First-principles data

Task: estimate the TASK result for interstitial H near the interface of SiO$_{2}$ on the polar faces of 4H-SiC (7.0 Å into the 4H-SiC from interface 2, the C face, (000-1), of 4H-SiC against SiO2, bonded to 1 C + 1 Si at charge +1, bonded to 4 Si at charge -1) (remark: one site in one model; a metastable level in HSE06; the same calculation in HSE06 missed its lab check).
Answer: trap energy E$_{T}$ − E$_{V}$ for the +1/0 transition, with E$_{V}$ of 4H-SiC 2.28 eV and trap energy E$_{T}$ − E$_{V}$ for the 0/-1 transition, with E$_{V}$ of 4H-SiC 0.70 eV